DFT results

r²SCAN+rVV10 and r²SCAN run on AgCdAlTe₃ (space group Cm, #8) finished: frequency of the strongest Raman-active phonon = 122 cm-1, area percentage of the strongest Raman peak = 28, scattering efficiency of the most intense Raman band = 1300 ×10⁻⁹ per cm per sr, total Raman scattering efficiency = 4500 ×10⁻⁹ per cm per sr, mean optical dielectric constant = 7.70
DFT-r2SCAN run on Cr3C2 (space group Pnma), at 300 K finished: frequency below which phonons contribute 50% of κL in 100 nm grains = 154 cm-1, frequency below which phonons contribute 90% of κL in 100 nm grains = 272 cm-1
r²SCAN+rVV10 run on CrSbSe₄ (space group C2/m, #12), absolute temperature 600 K finished: median phonon mean free path for heat conduction = 35 nm, median phonon group velocity (heat-carrying modes) = 2.4 km/s, thermal-conductivity-weighted median phonon lifetime = 13 ps
r²SCAN+U run on CuMn₂CrO₆ (space group P1, #1) finished: mean on-site interatomic force constant (IFC) for Cu = 171 N/m, mean on-site interatomic force constant (IFC) for Mn = 333 N/m, mean on-site interatomic force constant (IFC) for Cr = 370 N/m, mean on-site interatomic force constant (IFC) for O = 205 N/m
DFT-r2SCAN run on La3WO6(BO3) (space group P63) finished: root-mean-square displacement of La along one axis at 0 K = 0.034 Å, root-mean-square displacement of W along one axis at 0 K = 0.028 Å, root-mean-square displacement of B along one axis at 0 K = 0.053 Å, root-mean-square displacement of O along one axis at 0 K = 0.060 Å
r²SCAN+U run on ZnCoSi₂O₆ (space group C2/c, #15) finished: mean on-site interatomic force constant (IFC) for Zn = 196 N/m, mean on-site interatomic force constant (IFC) for Co = 174 N/m, mean on-site interatomic force constant (IFC) for Si = 729 N/m, mean on-site interatomic force constant (IFC) for O = 331 N/m
HSE06 + spin-orbit coupling run on ZnIn2SeS3 (space group P1), electrons finished: thermoelectric power (TEP) at 600 K with doping of 1e+18 per cubic centimetre = -383 uV/K, thermoelectric power (TEP) at 600 K with doping of 1e+19 per cubic centimetre = -195 uV/K, thermoelectric power (TEP) at 600 K with doping of 1e+20 per cubic centimetre = -64 uV/K
r²SCAN+U+rVV10 run on Ti₃SeCl₇ (space group P3, #143), absolute temperature 300 K finished: frequency below which phonons contribute 50% of κL in 100 nm grains = 49 cm-1, frequency below which phonons contribute 90% of κL in 100 nm grains = 124 cm-1